DFT results

Calculations on rock salt Al0.67Sc0.33N with Ga on 8.33% of the cation sites (stress-free, one quasi-random Al28Sc16Ga4N48 cell) with PBEsol (remark: the same calculation in r2SCAN+rVV10 missed its lab check) yield a ΔE relative to wurtzite of 70.3 meV per formula unit.